DFT results

Within HSE06, a Pd atom occupying a Si lattice site in davemaoite (calcium metasilicate) [Pm-3m] (dopant: Pd, 7.14%) is found to have an a-axis lattice constant of 3.589 angstrom and a volume change per atom of 1.871 %.
Cu2HgSnTe4 [I-42m] was studied in PBE0, where its calculated widest band gap in the vicinity of the Fermi level equals 0.981 eV and its calculated energy of the lowest unoccupied state relative to the highest occupied state equals 0.981 eV.
YScFe2CGe2(0 1 0) surface [Cm] (9.6 Å thick film) was studied in PBEsol, where its nearest-neighbor distance averaged over all atoms equals 2.097 angstrom, its slab thickness between the outermost nuclei equals 8.027 angstrom and its shortest nearest-neighbor distance equals 1.725 angstrom.
Within PBEsol, a Zn atom occupying an Al lattice site in Hf3RhCu2Al3 [P31m] (1/9 substitution) is found to have a density of states within about 0.4 eV of the Fermi energy of 0.682 states/eV per atom.